Simulation summary

Calculations on CdZn5S6 in R3 (+4.5% uniaxial strain along [11-20]) with r2SCAN meta-GGA yield a volume of 20.8 Å³ per atom. Calculations on CTe2 in Cmce with r2SCAN+rVV10 yield a volume of 33.4 Å³ per atom.